Simulation summary

niobium substituting for titanium at the 180-degree domain wall on (100) in tetragonal PbTiO3, strained to match SrTiO3 in a and b, defect carrying charge +1 at (0.5, 0.5, 0.5) in units of the non-polar parent's lattice vectors, sheet density of one defect per 145 Å² of wall, wall translated with a flat profile / HSE06 on r2SCAN+rVV10 geometries (remark: not checked against measurements; uncorrected for its images' field, which can attract the wall; may not be converged with the cell's length) / Eb (wall step through the defect, easier direction): 0.902 eV / energy barrier for the DW to step through the point defect, hard direction of motion: 0.902 eV / highest overall energy barrier for domain-wall motion past the defect in the easier direction: 0.972 eV / highest overall energy barrier for domain-wall motion past the defect in the harder direction: 0.972 eV
low-density amorphous InGaZnO4 (4.75 g/cm³), Ga atom (neighbours O at 1.86, 1.86 and 1.86 Å; H at 1.54 Å; nearest metal Zn at 3.16 Å; 1.54 Å from the defect) at an O vacancy holding two H (charge 0; as two H on metals; the missing O was bonded to 2 In, 1 Ga and 1 Zn; nearest metals Zn at 2.0 Å, Ga at 2.4 Å, In at 2.5 Å, In at 2.5 Å and Ga at 3.3 Å) / LAK ΔSCF on r2SCAN geometries (remark: not checked against measurements; a learned potential made the glass) / Ga 2p core-level shift (CLS) from the mean Ga binding energy in the pristine film: -0.22 eV
step in which adsorbed BH3 and adsorbed F react to give adsorbed BH2 and adsorbed HF on Ru(0001) / RPBE//rev-vdW-DF2 (remark: not checked against measurements) / reaction energy for separately adsorbed reactants and products: 0.69 eV
gas-phase unimolecular decomposition of the NbCl5(NH3) cation to NbCl4(NH3) + Cl⁺ / ωB97M-V//ωB97X-D3(BJ) (remark: not checked against measurements) / D(0 K): 6.08 eV
the gas-phase reaction WF6 + SiH3OH → W(OSiH3)F5 + HF, second reactant: a molecular model of a lone silanol, in its smallest model; surface modeled: silica / transition-state theory with Eckart tunneling on ωB97M-V//ωB97X-D3(BJ) (remark: not checked against measurements) / log10 per-collision reaction probability (HPL, 100 °C): -13.2 / log10 per-collision reaction probability (HPL, 200 °C): -11.6 / log10 per-collision reaction probability (HPL, 300 °C): -10.5 / log10 per-collision reaction probability (HPL, 400 °C): -9.7
amorphous Al2O3 surface bearing 7.2 OH groups per nm², reaction O-H* + Hf(NMe2)4 → O-Hf(NMe2)3* + HNMe2 (Hf(NMe2)4 = tetrakis(dimethylamido)hafnium) at a full inhibitor layer of acetylacetone (enol) (bound by Hacac + OH* → C5H7O2* + H2O; 3.6 per nm²), lateral cell area 1.11 nm², under 10 Pa of gas / transition-state theory on r2SCAN+rVV10 (remark: not checked against measurements; from a constrained structure, not a true saddle; one patch of a glass that a learned potential made; the slab has a lower form; with estimated vibrations) / log10(net TOF / s⁻¹) at 150 °C, without competing reactions: -18.2 / log10(net TOF / s⁻¹) at 250 °C, without competing reactions: -15.8 / log10(net TOF / s⁻¹) at 350 °C, without competing reactions: -14.1
gas-phase dissociative electron attachment e⁻ + SiPh → Si⁻ + Ph / PBE0-D3(BJ)//ωB97X-D3(BJ) (remark: not checked against measurements) / 0 K thermochemical limit for the reaction: 2.09 eV
a-SiO2 with 4.1 Si-CH3 groups/nm², etch step (*O)3Si(CH3) + H2O(g) → (*O)3Si(OH) + CH4(g) (H2O replacing CH3), at the silicon atom originally bound to oxygen at 1.62, 1.64 and 1.67 Å and to carbon at 1.85 Å, with the 1.85 Å bond being cleaved, 1.45 nm² slab model / r2SCAN+rVV10 (remark: this method missed its lab check on barriers; may include the release of crowding strain; one patch of a glass that a learned potential made; one site of one small amorphous model) / Ea (from the adsorbed state): 2.04 eV / transition-state energy relative to the separated reactants: 1.67 eV / backward barrier from the surface-bound products: 3.11 eV
SiH2OCH3(a) → CH3O(a) + SiH2(a) at the Si-terminated NbSi2(10-12) surface / r2SCAN+rVV10//rev-vdW-DF2 (remark: the same calculation in rev-vdW-DF2 missed its lab check; the surface itself rearranges) / activation energy from the adsorbed reactant: 0.17 eV
Mo (110), bare, reaction [C4H9S]* + AlEt3 → Et* + [C4H9S]AlEt2 (AlEt3 = triethylaluminium) at a full inhibitor layer of butanethiol (bound by BuSH → C4H9S* + ½ H2; 5.9 per nm²), lateral cell area 1.54 nm², under 10 Pa of gas / transition-state theory on r2SCAN+rVV10 (remark: not checked against measurements; from a constrained structure, not a true saddle; with estimated vibrations) / log10 of the forward prefactor in s⁻¹ at 250 °C, with the adsorbed state as the initial state: 10.7 / log10(k/s⁻¹) from the adsorbed state at 250 °C: -24.5
Mn at the Σ5 (210)[001] symmetric tilt grain boundary in fcc Ir, substituting for Ir, 1.21 solute atoms per nm² / r2SCAN + Landauer transport (remark: this method missed its lab check on pure metals' clean boundaries; what a magnetic solute adds depends strongly on the functional; may not be converged) / solute-induced increase in specific grain boundary resistance: 0.058 fΩ m² / resistance–area product (RA): 0.514 fΩ m² / mean electron reflectivity: 51.3 % / Landauer–Büttiker conductance per unit area: 0.9991 ×10¹⁵ S/m²
clean bixbyite Y2O3(111), reaction Y* + 3 HCl(g) + PMe3(g) → Y vacancy holding 3 H + YCl3(PMe3)(g) at a top Y atom (originally bonded to 5 O), periodic surface cell, 1.94 nm² in area / rev-vdW-DF2//r2SCAN+rVV10 (remark: not checked against measurements) / overall reaction energy per atom removed: -1.50 eV